First-principles data

InCu7O4 [C2/m], neutral In-on-Cu antisite (site 3 of 4), 24-atom cell, from the pure elements by PBE+D3(BJ) (remark: doubtful: it includes the strain energy of another functional's geometry) => defect formation enthalpy ΔHf -0.17 eV
hexagonal LaRu₃SiSb [P-6m2], (11-20) facet, 5.7 Å film by PBEsol => WF 4.00 eV
InSn [P4/mmm] by PBEsol => volume 26.1 Å³ per atom
L11 NiCu, (10-10) facet, 3.6 Å film by PBEsol => net spin moment 0.26 μB/atom
monoclinic ordered Mg₀.₅Zn₀.₅O [Pm] by PBE => calculated width of the largest electronic gap close to EF 1.796 eV, calculated E_LUMO − E_HOMO 1.796 eV [observed: Mg0.5Zn0.5O (alloy): band gap 4.5 eV (film)]
α-cristobalite SiO₂ [P4₁2₁2], (001) facet, 8.9 Å film by LDA => electron affinity χ 4.89 eV [observed: SiO2 (amorphous): electron affinity 0.9 eV (298 K)]
MgSnCdZnO4 [Pmmm] by MACE-MPA-0 (machine-learned potential) => Hill shear modulus 34.64 GPa, Young's modulus E in the Hill approximation 94.71 GPa, max. Γ phonon freq. (computed cell) 407.1 1/cm
SrBiS₂F, neutral missing F atom in a sheet, 20-atom cell, from the pure elements by r²SCAN (remark: doubtful) => defect formation enthalpy ΔHf 5.41 eV
trigonal ordered Si₀.₇₅Ge₀.₂₅O₂ [P3m1] by PBE (remark: doubtful: it includes the strain energy of another functional's geometry) => enthalpy of mixing ΔH_mix from the P63/mmc end members SiO₂ and GeO₂ 11.98 meV/atom
cubic Ba₂ZrSnO₆ [Fm-3m], Sb incorporated on the Sn sublattice, 1 in 4 by r²SCAN => cell parameter a 8.361 Å, average of the 6 shortest interatomic distances from the doping site 2.113 Å, per-atom volume change ΔV/V0 1.085 %
delafossite PdCoO₂, (11-20) facet, 5.7 Å film by PBEsol+U => N(E) within ~0.2 eV of EF 0.321 states/eV per atom
trigonal TaMoS₂Se₂ [P3m1], neutral antisite Se on the S sublattice (next to 3 Mo), 24-atom cell, from the pure elements by PBE+D3(BJ) => defect formation enthalpy ΔHf 0.40 eV